Calculated properties

monoclinic hafnium(IV) oxide (P21/c, no. 14), C_O-Lu_Hf, charge 0, spin 1/2, on the O site with 3 Hf at a mean 2.08 Å, about C1 symmetry, nucleus: O with 1 C at 1.47 Å and 3 Hf at 2.21 to 2.22 Å, 1.47 Å from the atom with the most spin by r2SCAN on HSE06 geometries -> ¹⁷O quadrupole coupling constant -7.46 MHz, integrated spin magnetization in the atom's Voronoi volume 0.070 electrons